Relaxed structures from a DFT study of interstitial O near the interface of amorphous Al2O3 on amorphous In3GaZn2O8

They can include metastable forms and reference structures, such as a clean host or a free molecule. Learned potentials proposed many of the starting structures, and made any amorphous part.

A periodic cell (Al104Ga20In60O317Zn40, charge -2), relaxed in HSE06:
541
Lattice="11 11 0 -11 11 0 0 0 26.1985" pbc="T T T"
O -3.472 9.458 0.238
O 0.322 10.062 0.192
O 0.343 21.078 0.209
O 7.52 9.459 0.258
In -2.697 14.525 0.301
In -2.754 3.515 0.394
O -5.458 7.183 0.632
O 5.54 7.167 0.6
In 2.576 14.763 0.633
In 2.585 3.75 0.657
Zn 3.565 11.349 0.739
Zn -4.089 11.214 0.813
Zn 6.871 11.214 0.774
Zn -7.414 11.343 0.767
O -1.754 5.158 1.032
Ga -5.255 5.3 1.048
O -1.764 16.174 1.043
Ga -5.248 16.282 1.04
In 3.471 7.46 1.083
O 1.313 7.714 1.122
In -1.62 9.083 1.066
O -5.023 14.193 1.128
O 5.979 14.195 1.131
In 3.463 18.465 1.081
O 1.307 18.711 1.132
In -1.642 20.085 1.109
O 3.875 5.217 1.416
In 0.103 6.013 1.409
O 3.871 16.222 1.41
In 0.097 17.007 1.398
Zn 0.061 2.409 1.616
Zn 0.048 13.422 1.573
O -1.811 2.254 1.715
O -7.728 9.674 1.745
O 3.27 9.681 1.73
O -1.828 13.273 1.688
Zn 1.331 9.706 1.934
O -7.692 13.028 1.927
O 3.299 13.035 1.906
Zn -9.668 9.697 1.952
O 1.042 14.981 2.248
O 1.061 3.967 2.268
O -1.521 7.482 2.399
O -5.134 11.126 2.445
O 5.858 11.12 2.438
O -1.556 18.486 2.438
O -2.136 10.481 2.581
O 8.875 10.485 2.617
O -10.122 11.796 2.586
O 0.858 11.8 2.553
Zn -2.517 5.709 2.738
Zn -2.533 16.698 2.74
O -4.46 5.665 2.759
In -5.621 13.132 2.777
In 5.364 13.121 2.769
O -4.48 16.66 2.765
O -7.099 7.269 3.14
O 3.91 7.274 3.134
Zn 4.165 5.174 3.421
Zn 4.137 16.173 3.415
Ga -0.662 11.08 3.493
Ga 10.358 11.075 3.516
Ga -8.631 12.528 3.493
Ga 2.351 12.525 3.458
Zn -2.119 13.692 3.528
Zn -2.112 2.682 3.555
O 0.592 6.491 3.601
In -6.738 9.428 3.583
O 0.268 9.437 3.633
In 4.276 9.438 3.563
O 0.574 17.495 3.61
O 0.274 20.429 3.656
O -1.54 4.47 4.029
O -3.831 12.949 3.969
O 7.166 12.941 3.956
O -1.556 15.473 4.043
Ga -0.78 7.721 4.114
Ga -0.795 18.717 4.139
O -4.858 8.925 4.201
O 6.152 8.916 4.179
In -3.727 10.689 4.178
In 7.278 10.684 4.179
O -6.245 14.5 4.189
O 4.752 14.505 4.173
In 0.68 4.427 4.307
Zn 2.337 7.092 4.303
O -7.465 11.327 4.308
O 3.512 11.326 4.289
In 0.655 15.429 4.298
Zn 2.318 18.091 4.302
O -0.966 1.445 4.639
In -4.538 6.898 4.597
In 6.466 6.898 4.605
O -0.99 12.444 4.622
O 2.703 5.259 4.839
O 2.681 16.252 4.824
O 1.789 2.568 4.902
O 1.771 13.571 4.858
O -2.436 7.131 5
O -2.444 18.129 5.044
O -8.053 8.682 5.249
O 2.973 8.683 5.245
Zn 1.213 9.47 5.382
Zn 1.193 20.474 5.422
O -2.186 10.146 5.636
In -4.676 13.875 5.641
In 6.326 13.869 5.621
O -4.115 4.979 5.684
O 8.81 10.141 5.665
O -4.119 15.982 5.699
O -0.137 8.08 5.887
O -0.153 19.084 5.915
O 6.349 11.449 6.003
O -4.62 11.491 6.026
Zn 4.34 11.475 6.045
In -2.011 4.936 6.069
Zn -6.644 11.491 6.062
In -2.015 15.94 6.092
In 3.133 3.887 6.249
In 3.124 14.863 6.21
O 0.144 4.854 6.273
O -5.814 6.928 6.268
O 5.218 6.946 6.294
O 0.137 15.857 6.277
In -1.861 12.022 6.523
In 9.197 12.011 6.534
Zn 1.162 12.571 6.49
Zn 1.185 1.597 6.562
O -6.475 13.379 6.62
O 4.53 13.368 6.585
O -2.879 2.91 6.759
O -2.895 13.935 6.807
In -2.092 8.381 6.873
O 1.152 10.643 6.866
O -9.887 10.653 6.905
In -2.103 19.373 6.902
Zn 0.393 6.564 7.068
In -7.091 8.238 7.137
Zn 0.391 17.559 7.086
In 3.916 8.232 7.151
Zn -5.128 5.453 7.31
Zn -5.094 16.472 7.342
O -0.405 13.094 7.413
O -0.394 2.104 7.483
O -1.642 6.367 7.639
O -6.658 10.265 7.605
O 4.331 10.27 7.619
O 2.149 13.77 7.726
O -1.633 17.373 7.676
O 2.146 2.829 7.785
O 1.824 7.731 7.863
O 1.799 18.742 7.881
O -3.807 8.724 7.999
In -4.528 10.75 8.038
In 6.479 10.72 8.015
O 4.207 4.708 8.084
O 7.218 8.714 8.08
O 4.176 15.689 8.056
Ga 0.938 9.437 8.208
Ga 0.927 20.442 8.254
O -2.602 11.546 8.476
O 8.404 11.532 8.455
O -0.788 9.022 8.733
In -6.968 13.513 8.717
In 4.027 13.496 8.675
O -0.802 20.073 8.841
O -4.167 4.794 8.912
O 5.983 12.68 8.894
In -3.195 13.791 8.923
In 7.798 13.75 8.864
O -5.015 12.712 8.958
O -4.144 15.825 8.959
In 0.361 13.942 9.082
In 0.369 2.984 9.155
O -6.612 8.005 9.23
Zn -2.367 5.577 9.264
O 4.421 8.01 9.255
Zn -2.329 16.595 9.322
O -1.575 3.821 9.761
Zn 2.256 7.496 9.832
O 1.843 9.615 9.811
O -1.512 14.839 9.801
Zn 2.261 18.484 9.844
In -4.443 8.141 9.905
O -9.162 9.602 9.851
In -7.029 10.059 9.876
In 3.972 10.073 9.854
In 6.596 8.16 10.014
O -7.7 12.013 9.957
O 3.298 12.049 10.014
In 4.812 16.182 10.037
In 4.823 5.223 10.06
O -4.917 10.173 10.181
O 6.077 10.207 10.201
O -0.078 1.243 10.3
Ga -0.861 8.054 10.343
In 9.279 11.076 10.28
In -1.794 11.159 10.347
O -0.086 12.226 10.254
O 1.76 3.778 10.446
O -2.503 7.182 10.418
O 1.781 14.652 10.371
Ga -0.824 19.034 10.431
O -2.473 18.17 10.518
O 4.635 14.226 10.647
O 0.514 6.92 10.667
Zn -9.428 11.404 10.687
Zn 1.53 11.368 10.694
O -6.415 14.268 10.707
O 0.533 17.853 10.677
Zn 5.966 12.594 10.905
O 7.972 12.681 10.93
O 3.192 6.309 11.05
Zn -5.047 12.632 10.963
O -3.028 12.778 10.955
O 3.195 17.265 11.039
O -5.008 6.484 11.129
O 6.017 6.474 11.207
O -1.181 9.515 11.522
Ga 3.023 13.675 11.517
Ga -8.029 13.835 11.597
O -1.087 20.508 11.601
In 1.425 16.18 11.8
In 1.388 5.345 11.903
In -1.852 3.028 11.954
O -7.369 9.464 12.026
O 3.664 9.512 11.993
In -1.717 14.026 12.048
Zn -3.167 6.457 12.178
In -6.538 7.435 12.299
In 4.469 7.469 12.294
O 2.086 12.277 12.32
O -8.928 12.381 12.294
Zn -3.075 17.361 12.309
O -0.241 4.086 12.51
O -5.847 12.204 12.646
O -3.111 4.602 12.686
O -4.808 8.55 12.674
O 6.167 8.627 12.674
O 5.247 12.262 12.661
O 2.929 15.039 12.735
O -0.09 15.109 12.736
Zn -5.646 10.305 12.842
Zn 5.411 10.377 12.78
O -2.974 15.532 12.805
O 2.921 4.165 12.86
O -0.944 12.356 13.231
O -1.002 1.48 13.31
Ga -1.104 9.012 13.334
Ga -1.061 19.946 13.422
O -2.345 7.629 13.521
O -2.418 18.717 13.546
Ga 0.827 1.428 13.6
Ga 0.86 12.424 13.644
O 0.583 8.355 13.741
In -8.664 9.252 13.688
In 2.429 9.401 13.653
O 0.542 19.118 13.839
O 3.394 7.499 13.998
O 3.435 18.481 14.028
O 0.91 5.67 14.067
Al -0.022 4.22 14.242
Ga -5.209 12.995 14.152
Ga 5.789 13.026 14.222
O -3.405 13.195 14.168
Al -3.753 4.22 14.268
O 5.489 14.875 14.252
Zn 3.869 4.471 14.408
O 7.615 13.462 14.43
O -5.304 14.845 14.38
Zn 3.563 15.479 14.425
O -9.716 10.881 14.487
Al -3.403 15.032 14.463
Al -0.025 15.237 14.549
In -3.929 8.534 14.584
In 7.061 8.64 14.589
O 1.346 10.899 14.559
O 0.974 2.862 14.739
O -4.765 10.431 14.657
O 6.277 10.568 14.665
O -1.589 10.001 14.828
O 1.498 16.287 14.752
O -0.876 16.773 14.785
O 9.438 10.029 14.859
O 0.816 13.687 14.933
Al 0.719 7.094 14.993
In 9.113 12.168 15.21
In -1.829 12.27 15.224
Al 0.525 17.865 15.193
O -1.413 4.442 15.317
O -3.739 5.634 15.398
O -1.707 14.524 15.402
O -3.617 16.618 15.435
O -7.944 9.413 15.704
O 3.082 9.357 15.71
Al 3.649 7.622 15.847
O 4.07 5.784 15.92
O -0.836 7.271 15.868
Al -7.435 7.639 15.897
O -5.378 7.676 15.939
O 5.622 7.681 15.902
O -5.779 12.567 15.917
O 3.991 16.805 15.946
Al -2.057 5.973 16.01
O 5.217 12.605 15.964
Al -1.983 17.173 16.078
O 1.926 6.894 16.235
Al -9.194 10.561 16.213
O 3.036 3.552 16.273
Al -1.264 9.002 16.286
Al 1.841 10.497 16.254
Al -4.87 11.073 16.266
Al 6.124 11.11 16.32
O 2.97 14.517 16.316
Al -5.306 5.867 16.42
Al 5.814 5.851 16.366
O 1.854 18.067 16.391
O -0.813 18.518 16.355
Al -1.299 20.174 16.446
Al 1.25 2.654 16.514
Al 2.223 16.233 16.524
O -2.949 8.506 16.613
O 7.962 8.682 16.598
O -0.594 2.082 16.683
Al 2.405 5.209 16.704
O -3.195 11.458 16.736
Al 1.265 13.588 16.684
O 7.813 11.471 16.779
O -8.884 12.165 16.82
O 0.3 9.684 16.904
O 2.164 12.085 16.871
Al -6.433 13.893 16.931
O 0.701 4.343 17.038
Al 4.493 13.911 16.977
O 0.529 15.28 17.023
O 0.261 20.956 16.966
O -0.507 12.873 17.159
O -5.263 15.21 17.245
O 5.705 15.204 17.244
Al -1.217 3.666 17.26
Al -1.274 14.545 17.276
O -5.504 9.869 17.39
O 5.459 9.878 17.392
Al -4.492 8.287 17.482
Al 6.487 8.309 17.481
O -2.117 5.242 17.628
O -2.105 16.177 17.568
O 8.042 13.948 17.771
O -7.124 7.79 17.867
O 3.875 7.75 17.873
O -3.005 13.885 17.867
O -4.376 17.468 17.938
O -4.404 6.428 17.967
Al -3.757 4.497 18.107
Al -3.722 15.475 18.105
O 2.581 10.219 18.232
O -8.401 10.313 18.232
Al -6.922 9.438 18.335
Al -3.115 12.224 18.325
Al 7.907 12.306 18.33
O 2.45 16.316 18.333
Al 4.077 9.404 18.353
O -6.782 13.068 18.432
O 2.555 5.319 18.46
O 4.214 13.049 18.47
Al 0.821 9.608 18.634
Al 0.823 20.689 18.65
Al 2.562 12.12 18.696
Al -8.427 12.164 18.667
O 1.48 13.596 18.7
O 1.439 2.585 18.759
Al 2.619 17.974 18.815
Al 2.702 6.98 18.944
Al 1.079 4.396 19.036
Al 1.042 15.389 19.011
O -0.785 3.534 19.113
O 1.314 8.006 19.166
O -4.215 8.566 19.245
O 6.773 8.587 19.243
O -4.559 11.612 19.167
O 6.471 11.66 19.162
Al -0.178 12.831 19.209
O -0.801 14.539 19.161
O 1.297 19.077 19.15
O -0.893 20.164 19.223
O -0.867 9.102 19.25
O 0.03 5.787 19.437
O -1.75 11.864 19.373
O 9.307 11.948 19.353
Al -0.121 1.894 19.487
O 0.761 11.216 19.456
O 0.042 16.806 19.47
O -10.243 11.245 19.567
Al -3.818 6.836 19.688
Al -3.809 17.852 19.666
O -3.545 4.772 19.869
Al -1.589 5.067 19.883
Al -0.363 7.461 19.897
Al -5.933 12.587 19.938
O -3.55 15.806 19.858
Al -1.571 16.074 19.885
Al -0.366 18.499 19.855
O -2.105 6.837 20.032
Al 5.062 12.588 19.969
O -2.098 17.855 19.978
O -6.493 9.425 20.137
O 4.505 9.404 20.146
Al -1.563 10.355 20.242
Al 9.459 10.414 20.241
Al -4.652 10.027 20.283
Al 6.356 10.049 20.274
O -7.644 11.941 20.38
O 3.326 11.907 20.39
O 3.384 17.81 20.447
O 3.415 6.822 20.549
O 1.827 15.315 20.824
O 1.816 4.344 20.886
O -5.107 6.435 20.869
O 5.915 6.459 20.872
O -5.122 13.904 20.934
O 5.882 13.88 20.976
O -3.061 10.197 21.071
O 7.949 10.26 21.05
O 0.43 12.921 21.132
O 0.421 1.949 21.247
Al -6.245 7.802 21.232
Al 4.805 7.825 21.286
Al 0.908 11.235 21.328
Al -4.879 15.707 21.287
Al 6.098 15.683 21.311
Al -10.082 11.234 21.436
O -5.438 11.432 21.399
O 5.542 11.417 21.379
O 2.037 9.874 21.536
Al -7.232 10.546 21.457
Al 3.756 10.524 21.47
Al 2.892 16.526 21.546
O -1.194 4.662 21.588
Al 2.916 5.529 21.625
O 0.119 7.461 21.611
O -8.939 9.889 21.558
O -1.252 15.693 21.611
O 0.093 18.521 21.582
O -0.603 10.419 21.692
O 10.377 10.458 21.727
O -4.905 8.821 21.966
O 6.132 8.851 21.972
Al 1.317 14.108 21.991
Al 1.345 3.134 22.069
O 4.33 4.611 22.211
Al -4.559 12.782 22.248
O 4.31 15.622 22.188
Al 6.477 12.729 22.301
Al 1.645 19.183 22.346
Al 1.668 8.182 22.365
Al 0.073 5.779 22.479
Al 0.05 16.81 22.453
O -7.432 8.25 22.554
O 3.585 8.305 22.575
Al -3.481 9.537 22.636
Al 7.524 9.633 22.637
O -2.886 13.249 22.713
O 8.137 13.331 22.69
O 1.827 17.328 22.708
O -3.855 4.884 22.826
O 1.849 6.327 22.78
O -3.855 15.844 22.817
Al -2.229 15.038 22.932
Al -2.2 4.145 22.958
O -8.271 13.439 23.001
O 2.704 13.432 22.973
O 0.6 4.069 23.319
O -7.051 10.934 23.277
O 3.928 10.947 23.28
O 0.596 15.057 23.253
O -2.035 8.895 23.426
Al -0.55 10.017 23.384
O 0.93 11.432 23.438
O -10.027 11.452 23.432
Al -0.583 21.038 23.417
O 8.932 8.963 23.47
Al -6.891 14.425 23.508
Al 4.08 14.425 23.481
O -3.978 11.019 23.619
O 6.984 11.125 23.553
O -1.234 5.897 23.726
O -5.453 13.393 23.676
O 5.537 13.421 23.676
O 0.72 8.812 23.845
Al 2.572 11.879 23.84
O -1.124 17.01 23.755
Al -8.387 11.876 23.86
O 0.698 19.833 23.851
O -6.049 6.433 24.138
O 4.993 6.47 24.078
Al -4.496 5.77 24.233
Al -6.925 7.894 24.184
Al 4.103 7.923 24.197
Al -2.649 12.271 24.207
Al -4.467 16.771 24.221
Al -5.637 10.788 24.335
Al 5.363 10.824 24.317
Al 8.52 12.542 24.251
Al -1.792 7.392 24.386
Al -1.777 18.443 24.4
O -1.68 3.381 24.595
O -1.241 11.273 24.553
O 9.799 11.35 24.564
O -1.687 14.511 24.581
O -3.494 7.138 24.811
O -5.689 9.091 24.809
O 5.337 9.123 24.807
O -3.473 18.133 24.818
Al 0.054 14.873 24.893
Al 0.057 3.835 24.955
Al 0.506 0.604 25.349
O 2.783 8.045 25.34
Al 0.468 11.61 25.322
O -7.014 14.393 25.293
O 3.972 14.402 25.278
O 2.763 19.047 25.337
O -8.67 11.627 25.538
O 2.297 11.641 25.528
O -4.417 4.638 25.592
Al 0.976 8.411 25.604
O -3.571 12.779 25.635
O 7.426 12.806 25.636
Al -5.339 13.581 25.59
Al 5.65 13.599 25.57
O -4.423 15.628 25.576
Al 0.964 19.425 25.613
O -0.783 7.771 25.774
Al -4.511 8.212 25.803
Al 6.501 8.212 25.794
O -5.838 11.754 25.818
O 5.155 11.77 25.813
O 0.373 13.331 25.808
O -0.801 18.823 25.815
O 0.428 2.321 25.854
O 1.012 15.928 25.947
O 1.008 4.923 25.972
